Calculations on ordered Sn₀.₅Ge₀.₂₅Si₀.₂₅ (space group R3m) with PBEsol yield a unit-cell parameter a of 4.278 Å and a c lattice constant of 21.01 Å.